Computed values

Formula, Symmetry, Method, Theoretical band gap [eV], experimental value
diindium trisulfide (In2S3), Imm2, PBEsol+D3, 0.6, "In2S3 (β, I41/amd): band gap = 2.1 eV (indirect)"